First-principles data

We ran r2SCAN+rVV10 on Si2H6 adsorbed on Si(111), with one CH3 on each top Si atom (coverage 0.87 per nm², intact) and found that its d_min(Si_ads···H_surf), nonbonded is 3.06 Å, its maximum change in Si–Si bond length upon adsorption is 0.014 Å and its largest Si-H bond length change upon adsorption is 0.001 Å.